Calculated properties

With RPBE on r²SCAN+rVV10 geometries, we obtain for a shorted capacitor of polar (Pca21) Hf0.5Zr0.5O2 (001) between N-ended WN(0001) electrodes (8 cation planes thick, ordered alloy, NiAs-type WN strained to fit the film, abrupt single-domain model, polarization counted from cubic fluorite) (remark: not checked against measurements; the electrode is strained by up to 7.2%; the relaxation didn't fully converge; an electrode reconstructed) an out-of-plane electric field in the film (negative if it opposes the polarization) of 8.0 MV/cm. Calculations on the reaction Cu(cyclo[CH2CH2CHCHCH2CHCHCH])(hfac)* → Cu(hfac)* + cyclo[CH2CH2CHCHCH2CHCHCH]* on Al-terminated θ-CuAl2(001) (hfac: hexafluoroacetylacetonate) with RPBE//rev-vdW-DF2 (remark: a pose with a barely broken bond is lower; the saddle has no imaginary mode on a rigid slab; further bonds break past the saddle) yield an activation barrier from the adsorbed reactant of 1.10 eV. Calculations on wurtzite Al0.75Sc0.25N with La on 16.7% of the cation sites ((0001) film at -3% biaxial strain, one quasi-random Al28Sc12La8N48 cell, single domain) with r²SCAN (remark: not checked against measurements) yield an elastic constant C11 of 227 GPa, an elastic constant C12 of 140 GPa, an elastic constant C13 of 112 GPa, an elastic constant C33 of 261 GPa and an elastic constant C44 of 50 GPa. Calculations on the reaction toluidine → toluidine* (which only swaps a proton with the surface; toluidine = p-toluidine) on amorphous HfO2 with 6.7×10¹⁴ OH/cm² (1.19 nm² slab cell, gas phase at 10 Pa) with transition-state theory on ωB97M-V//r²SCAN+rVV10 (remark: r2SCAN+rVV10 missed its lab check on sticking probabilities; one patch of a glass that a learned potential made; other bonds change too; the product can fall back, so it assumes a further step that takes 1 s; the step only swaps a proton, and leaves the molecule whole) yield a log10 of the net rate per site in s⁻¹, ignoring competing reactions (150 °C) of -1.5, a log10 of the net rate per site in s⁻¹, ignoring competing reactions (250 °C) of -0.2, a log10 of the net rate per site in s⁻¹, ignoring competing reactions (350 °C) of -2.1 and a log10 of the net rate per site in s⁻¹, ignoring competing reactions (450 °C) of -3.8. Calculations on the reaction Y* + MoF6(g) → [1 Mo in Y's place, with 3 F adsorbed]* + YF3(g) at a top Y atom (originally bonded to 5 O) on (111)-oriented bixbyite Y2O3 with a clean surface (surface area of 1.94 nm² per cell) with HSE06-D3(BJ)//r²SCAN+rVV10 (remark: not checked against measurements) yield a reaction energy of the conversion of -5.47 eV. With a collision-limit estimate on CCSD(T)//PBE0-D3(BJ), we obtain for the gas-phase reaction ZrCpF3 → ZrCpF2 + F (remark: not checked against measurements) a log10 of an upper bound on the high-pressure rate constant in s⁻¹ (200 °C) of -50.4, a log10 of an upper bound on the high-pressure rate constant in s⁻¹ (300 °C) of -38.5 and a log10 of an upper bound on the high-pressure rate constant in s⁻¹ (400 °C) of -30.1. With HSE06, we obtain for O10 P3 Pb2 in Cm, #8 (at the r2SCAN equilibrium geometry, lattice constants ordered c < a < b) a mean Fermi velocity of 2.37 ×10⁵ m/s. Calculations on an N atom (in a molecule with no bond to the surface; bonded to 2 C and Si; accepting an H bond from O) of intact adsorbed SiMe3(NEt2) on a-SiO2 with OH coverage of 4.1 nm⁻² (at a coverage of 0.69/nm²) with r²SCAN on r²SCAN+rVV10 geometries (remark: one small patch, and a learned potential made the glass; the surface is metastable, as it has a lower form; at best metastable, as a reacted form is lower) yield a Bader charge of N (ground state) of -1.47 e, a Bader charge of N (with the core hole, counting its charge) of -1.31 e and an adsorbate's gain of Bader electrons with the core hole (which overstates the charge transfer) of 0.11. Calculations on thermal ALD of RuSi on Ru/Si-terminated CsCl-type RuSi(110) from Ru(tmm)(CO)3, then Si3H8 (doses: 10 Pa for 2 s then 100 Pa for 10 s, with 5 s purges, tmm: trimethylenemethane) with a mean-field microkinetic model on RPBE//rev-vdW-DF2 (worse than guessing on published processes) (remark: this model missed its lab check; the model has no sink for the precursor's carbon, so any that stays limits growth; no growth of RuSi; that may be false, as this functional puts deposition too far uphill) yield a net Ru growth per cycle (100 °C) of 0.00 atoms/nm², a net Si growth per cycle (100 °C) of 0.00 atoms/nm², a net Ru growth per cycle (200 °C) of 0.00 atoms/nm², a net Si growth per cycle (200 °C) of 0.00 atoms/nm², a net Ru growth per cycle (300 °C) of 0.00 atoms/nm² and a net Si growth per cycle (300 °C) of 0.00 atoms/nm². With r²SCAN+rVV10, we obtain for polar orthorhombic ZrO2 (space group Pca2_1) with 6.25% of the cations replaced by Y and 6.25% by Nb ((001) film, biaxial strain ε = -2%, one quasi-random cation arrangement in a Zr28Y2Nb2O64 cell) (remark: not checked against measurements) a mean static permittivity (at fixed strain) of 24.3, a static permittivity normal to the film (at fixed strain) of 26.9, a mean optical permittivity of 5.11, a static permittivity along the long axis a (at fixed strain) of 20.8, a static permittivity along b (at fixed strain) of 25.1 and a static permittivity along the polar axis c (at fixed strain) of 26.9. Calculations on a near-interface Ge dangling bond with two Si and one Ge back-bonds at SiO2 on strain-relaxed Si0.25Ge0.75(001) (d_int = 0.9 Å (in Si0.25Ge0.75, from interface #1)) with HSE06 (remark: one site in one model; this method failed its lab check on Si and SiC) yield a vertical level above valence band of Si0.25Ge0.75 (charge 0 to -1) of 0.74 eV, a relaxation energy after the vertical transition (charge 0 to -1) of 0.53 eV, a vertical level above valence band of Si0.25Ge0.75 (charge -1 to 0) of -0.29 eV, a relaxation energy after the vertical transition (charge -1 to 0) of 0.50 eV and a mass-weighted displacement ΔQ between the charge states (0/-1) of 4.9 amu^½ Å. Calculations on an individual molybdenum adatom on a two-monolayer pseudomorphic ruthenium film on Rh(111) with RPBE (remark: not checked against measurements; the added element's arrangement is assumed) yield a hopping diffusion barrier in the easiest direction of 0.563 eV. Calculations on the reaction 2 Bi (top layer) → Bi2(g) + a dimer vacancy (desorption of a group V dimer) at the two atoms of one dimer (bare Bi and bare Bi) on clean Bi-terminated Ge(001)-(2×1) (A = 2.56 nm² per surface cell) with RPBE//r²SCAN+rVV10 (remark: not checked against measurements; for the first to leave a perfect terrace; its electronic state is in doubt; no saddle was found) yield an activation barrier of 2.24 eV. With detailed balance with unit sticking on rev-vdW-DF2, we obtain for CO adsorbed on the Si-terminated Mo5Si3(110) surface (remark: this method missed its lab check on binding energies) a log10 of the desorption rate constant in s⁻¹ (200 °C) of -1.0, a log10 of the desorption rate constant in s⁻¹ (300 °C) of 1.9 and a log10 of the desorption rate constant in s⁻¹ (400 °C) of 3.9. With unimolecular rate theory on CCSD(T)//PBE0-D3(BJ), we obtain for gaseous Al(CH3)ClI (10 Pa in 100 Pa of N2) (remark: the same calculation in ωB97M-V missed its lab check on main-group rates) a log10 of an upper bound on the total one-step unimolecular decomposition rate in s⁻¹ (100 °C) of -30.1, a log10 of an upper bound on the total one-step unimolecular decomposition rate in s⁻¹ (200 °C) of -20.1, a log10 of an upper bound on the total one-step unimolecular decomposition rate in s⁻¹ (300 °C) of -13.7, a log10 of an upper bound on the total one-step unimolecular decomposition rate in s⁻¹ (400 °C) of -9.3 and a temperature at which an upper bound on the total one-step unimolecular decomposition rate reaches 0.01 s⁻¹ of 705 °C. Calculations on gaseous ZrCp(NMe2)3 (name: (cyclopentadienyl)tris(dimethylamido)zirconium) with ωB97X-D3(BJ) yield a Hirshfeld charge on the Zr atom of 0.59 e, a Hirshfeld charge on the cyclopentadienyl ligand of -0.06 e, a least positive Hirshfeld charge on one dimethylamido ligand of -0.20 e and a most positive Hirshfeld charge on one dimethylamido ligand of -0.16 e.